| Formula | Symmetry | Case | Theory | Remark | Highest zone-center phonon frequency [cm⁻¹] |
|---|---|---|---|---|---|
| NiAg₂Sn₂ | P-6m2, hexagonal | on the lattice of NiCu2Sn2 | r2SCAN meta-GGA | without LO-TO splitting | 305 |
| MgSc₄Zr | P4/mmm, tetragonal | - | MACE-MPA-0 (machine-learned potential) | without LO-TO splitting | 208 |